First-principles data

Crystal & Space group & System & Functional & Remark & Result & expt. \\
\hline
K2HfNbO6 & Fm-3m & substitutional Cs impurity at the K site (CsK), 1 out of 8 & DFT (LDA) & doubtful: it includes the strain energy of another functional's geometry & substitutional energy 0.8 eV & - \\
Sr2Bi2O7 & Imma & Y substituting for Sr (site 1 of 2), 1 in 8 & hybrid DFT (HSE06) & - & substitutional energy -2.5 eV & - \\
Zr4GeP2 & P21/m & neutral P vacancy, 28-atom cell, from the pure elements & r2SCAN+SOC & doubtful: it includes the strain energy of another functional's geometry & energy of formation 3.9 eV & - \\
Ir3Ni & P4/mmm & - & DFT-PBEsol & without LO-TO splitting & maximum zone-center phonon frequency (no LO-TO splitting) 255 cm-1 & - \\
Ni2AuInSb & P3m1 & - & DFT (LDA) & doubtful: it includes the strain energy of another functional's geometry & ΔEf -0.1 eV per atom & - \\
Ni5GaSe8 & I-4m2 & neutral Se vacancy (VSe) (next to 4 Ni), 28-atom simulation cell, with respect to the elemental phases & DFT (LDA) & doubtful: it includes the strain energy of another functional's geometry & energy of formation 2.1 eV & - \\
Ta8VCrC8 & P4/m & - & PET-OMat-S (machine-learned potential) & - & ΔEf -0.6 eV per atom & - \\
Li2TlCl3 & - & (010) slab, ca. 8 Å thick, in the ordered crystal's own setting, outermost Tl sites occupied by In & HISS+SOC & - & calculated energy band gap 4.3 eV & - \\
InGaTe2 & - & substitutional Zn impurity at the In site (ZnIn) in a sheet, 1 out of 9 & DFT (r2SCAN) & doubtful: the moment doesn't fit the electron count, so bands are partly filled on this k-mesh & net spin magnetization integrated over the cell 0.515 μB; largest local magnetic moment (spin contribution) 0.050 μB & - \\
Ca3AsClBr2 & P4/mmm & neutral Cl-on-As antisite defect (ClAs), cell size N_atoms = 28 & DFT-PBEsol & - & calculated maximum bandgap in the neighbourhood of the Fermi energy 1.881 eV; calculated electronic gap between occupied and empty levels 0.000 eV & - \\
Ru4CoAl5 (110) surface & P4/mmm & 8.3 Å slab & N12 & - & D(E) averaged from about 0.2 eV below to about 0.2 eV above EF 0.964 states/eV per atom & - \\
Nb4CrSi3 & I4/mcm & (101) surface, 10.9 Å film & WC & - & D(E) averaged from about 0.2 eV below to about 0.2 eV above EF 0.694 states/eV per atom & - \\
MgNiF5 & C2/c & neutral Mg-on-Ni antisite, 28-atom cell & DFT (r2SCAN) & not the ground state & mean outward displacement of first-shell atoms from the defect site 0.077 Å; maximum displacement of a host atom from its unrelaxed position 0.263 Å & - \\
Ta4MoWO12 & C2/m & - & PET-OMat-S (machine-learned potential) & - & mean atomic volume 12 Å3/atom & - \\
Hf2RuAl3 & R-3m & - & DFT (LDA) & - & D(E) averaged from about 0.4 eV below to about 0.4 eV above EF 0.781 states/eV per atom & - \\
CuSn2 & Pnma & - & HSEsol & - & D(E) averaged from about 0.4 eV below to about 0.4 eV above EF 0.341 states/eV per atom & - \\
Al4Ti3C6 & R-3m & neutral Ti vacancy (site 1 of 2), 52-atom cell, from the pure elements & DFT-PBEsol & - & energy of formation 9.0 eV & - \\
Y6AlTe2 & P-62m & - & PET-OMat-S (machine-learned potential) & - & ΔEf -0.7 eV per atom & - \\
CrPd2Au & P4/mmm & substitutional Ni impurity at the Cr site (NiCr), 1 out of 8 & DFT (r2SCAN) & doubtful & D(E) averaged from about 0.4 eV below to about 0.4 eV above EF 0.843 states/eV per atom; spin polarisation near the Fermi level 47.43 % & - \\
Cs2V5O13 & I4mm & - & DFT (r2SCAN) & - & a-axis lattice constant 7.801 Å; unit-cell parameter c 11.74 Å & a = 7.762, c = 11.74 Å (tetragonal, X-ray diffraction) \\
cerium bromide (10-10) surface & P63/m & 13.8 Å slab & MACE-MPA-0 (machine-learned potential) & - & γ_surf 0.0 J m-2 & - \\
Cu4Cd2TiSnSe4Te4 & Amm2 & - & DFT (r2SCAN) & - & calculated energy band gap 0.4 eV & - \\
NbInS2 & - & (11-20) film, about 8 Å thick, with V for the outermost Nb & DFT (r2SCAN) & - & D(E) averaged from about 0.2 eV below to about 0.2 eV above EF 0.360 states/eV per atom; spin polarisation near the Fermi level 48.90 %; largest local magnetic moment (spin contribution) 1.620 μB & - \\
MoRu2Al (110) surface & P4/mmm & 6.3 Å slab & DFT (r2SCAN) & - & ⟨dNN⟩ 2.557 Å; slab thickness between the outermost nuclei 4.599 Å; minimum interatomic distance 2.538 Å & - \\